Computed values

r²SCAN predicts that substitutional Nb on the Y site in fergusonite-type YVO₄ (1/4 substitution) has a total magnetic moment per cell of 2 Bohr magnetons and a largest local spin magnetic moment μ_spin of 0.885 Bohr magnetons.
r2SCAN+SOC gives Zn substituting for Al (5-fold site) in LaCoAl6 (space group P4/mmm) (1 in 24) a near-Fermi-level density of states (DOS, window half-width ≈ 0.4 eV) of 0.394 states/eV per atom.
PBE0 predicts that substitutional Sb on the Se site in tetragonal Y₂CdSe₄ (space group No. 141) (1/16 substitution) has a largest local spin magnetic moment μ_spin of 0.454 Bohr magnetons.
PET-OMat-S (machine-learned potential) predicts that a (101)-oriented tetragonal Pd₅Cu₄ surface (space group No. 139) (10.1 Å thick film) has a surface formation energy of 1.5 J/m2.
DFT-LDA predicts that S substituting for Se in cubic Na3PSe4 (space group I-43m) (1 in 16) has a computed largest eigenvalue gap in the neighborhood of the Fermi level of 1.093 eV and a computed highest occupied to lowest unoccupied eigenvalue gap of 1.093 eV.
HSE gives monoclinic RbAlS₂ (space group No. 15) a strong-absorption onset (α = 10 μm⁻¹) of 5.486 eV, a reflectance at 589 nm of 9.472 %, a refractive index at 589 nm of 1.889, an absorption index k at 589 nm of 0.000, a refractive index at 193 nm of 2.758 and an absorption index k at 193 nm of 0.606.
MACE-MPA-0 (machine-learned potential) gives a neutral Te-on-Pb antisite defect (site 3 of 7) in monoclinic Pb₇S₃Se₃Te (space group No. 8) (42-atom host supercell, chemical potentials taken from the elemental phases) an E_form of 1.9 eV.
HSE12s predicts that RuCoNi6Si8 (space group Pm) has a near-Fermi-level density of states (DOS, window half-width ≈ 0.4 eV) of 0.168 states/eV per atom.
SOGGA predicts that a (010)-oriented monoclinic ordered Cs₀.₄Li₀.₆Br surface (space group No. 12) (8.7 Å thick film) has a CBM depth below vacuum of 1.8 eV.
r²SCAN predicts that Hf2Zn (space group I4/mmm) has a lattice constant a of 3.231 Å and a unit-cell edge length c of 11.22 Å. In experiments on it, a = 3.25, c = 11.21 Å (MoSi2 type).
r²SCAN predicts that cubic Sr₂NiSbO₆ (space group No. 225) has a ρ of 6.251 g/cm3, a mean distance to the closest neighbouring atom of 2.105 Å, a lattice constant a of 7.830 Å and a mean interatomic distance between strontium and its 12 nearest neighbouring atoms of 2.768 Å.
optPBE-vdW gives a neutral Pt vacancy (4-fold site) in rhombohedral LaPt₄Zn₂Al (space group No. 166) (32-atom simulation cell) a near-Fermi-level density of states (DOS, window half-width ≈ 0.4 eV) of 0.418 states/eV per atom.
r²SCAN predicts that rhombohedral Ag₂Cu₂Al₃ (space group No. 160) has a lattice constant a of 2.834 Å and a unit-cell edge length c of 45.07 Å.
HSE predicts that monoclinic BaInTaO₅ (space group No. 15) has a mean atomic volume of 16 Å^3/atom.
SevenNet-l3i5 (machine-learned potential) predicts that monoclinic Ir₇NiSn₂Ge₂ (space group No. 8) has a K_0 of 216 GPa.
r2SCAN+SOC predicts that substitutional Nb on the Ta site in triclinic Zr₂TaMoC₄ (space group No. 1) (1/4 substitution) (remark: doubtful: the cells may differ in a second way, such as a distortion that only some of them made, so their differences needn't come from the stated change) has a near-Fermi-level density of states (DOS, window half-width ≈ 0.4 eV) of 0.321 states/eV per atom.